Calculated properties

| Formula | Method | Remark | Sc-C separation at the saddle point for the dissociating bond [Å] | Transition-state imaginary-mode wavenumber with immobile slab atoms, sign dropped [1/cm] | q_Bader(ads) at the TS [e] | Zero-point vibrational energy correction to the forward reaction barrier [eV] |
|---|---|---|---|---|---|---|
| reaction Sc(MeCp)2* → Sc(MeCp)* + (MeCp)* on Sc/Si-terminated ScSi(010) (axes c < a < b) | rev-vdW-DF2 | a much lower path may exist; DFT didn't follow the whole path | 2.48 | 68 | -0.27 | 0.01 |